Calculated properties

* baddeleyite-type HfO2, Mg substitutional on Hf next to a Lu substitutional on Hf: HSE06 (remark: shallow levels aren't counted) minimum stable defect charge q -3 e